Computed values

tetragonal SrAl2Te4 in P4/nbm / r²SCAN+rVV10 / magnetic moment per atom: 0.0 μ_B/atom
layered perovskite Ca3Ti2O7 / hybrid DFT (HSE06) / magnetic moment per atom: 0.0 μ_B/atom
rhombohedral IrPt12Ag13 in R-3 / DFT (r2SCAN) / magnetic moment per atom: 0.0 μ_B/atom
monoclinic TlCoO2(OH)2 in Cm / r²SCAN+rVV10 / magnetic moment per atom: 0.0 μ_B/atom
orthorhombic WSb2O8 in Cmcm / r²SCAN+rVV10 / magnetic moment per atom: 0.0 μ_B/atom
rhombohedral CsNi3In4 in R-3m / r²SCAN+rVV10 / magnetic moment per atom: 0.0 μ_B/atom
tetragonal Ga3Zr8Si5Te8 in P-4m2 / DFT (r2SCAN) / magnetic moment per atom: 0.0 μ_B/atom
tetragonal Cd11Si4O18F2 in P4mm / hybrid DFT (HSE06) / magnetic moment per atom: 0.0 μ_B/atom
monoclinic Ba16Al7TiGeSb7S40 in Cm / HSEsol / magnetic moment per atom: 0.0 μ_B/atom
Sc4Ti4TeO16 in P-1 / DFT (r2SCAN) / magnetic moment per atom: 0.0 μ_B/atom
Tl2CaSe2 in P-3m1 / rev-vdW-DF2 / magnetic moment per atom: 0.0 μ_B/atom
tetragonal TiPd8Zn7 in P4/mmm / DFT (r2SCAN) / magnetic moment per atom: 0.0 μ_B/atom
trigonal Cs3Bi7O9Te3 in P-3 / DFT (r2SCAN) / magnetic moment per atom: 0.0 μ_B/atom
Ta6V13WS38 in P-3 / DFT (r2SCAN) (remark: the magnetic order is undecided) / magnetic moment per atom: 0.0 μ_B/atom
Ca2ErTaO6 in P21/c / DFT (r2SCAN) (remark: 4f moments left out) / magnetic moment per atom: 0.0 μ_B/atom
triclinic Hf7O13(TeO3) in P1 / DFT (r2SCAN) / magnetic moment per atom: 0.0 μ_B/atom
rhombohedral ScMn6Sn7 in R3m / DFT (r2SCAN) / magnetic moment per atom: 0.0 μ_B/atom
orthorhombic InNHF in Pca2_1 / HSE06+D3 / magnetic moment per atom: 0.0 μ_B/atom
orthorhombic SRO in Pnma / DFT (r2SCAN) / magnetic moment per atom: 0.4 μ_B/atom; vs observed: saturation moment per atom 0.32 μB (GdFeO3-type orthorhombic perovskite, approximate)
Pd4AgHg3 in Cmmm / DFT (r2SCAN) / magnetic moment per atom: 0.0 μ_B/atom
Sc3Ni in Cmcm / DFT (r2SCAN) (remark: the magnetic order is undecided) / magnetic moment per atom: 0.2 μ_B/atom
PbTeO4 in C2/c / r²SCAN+rVV10 / magnetic moment per atom: 0.0 μ_B/atom
defect chalcopyrite zinc indium selenide / r²SCAN+rVV10 / magnetic moment per atom: 0.0 μ_B/atom
trigonal Mg7Nb18O36 in P-3m1 / DFT (r2SCAN) / magnetic moment per atom: 0.0 μ_B/atom